First-principles data

Calculations on WZrS2Te2 in P-6m2 (+0.5% biaxial strain in the (0001) plane) with r2SCAN meta-GGA yield a density of states within about 0.2 eV of the Fermi energy of 0.470 states/eV per atom.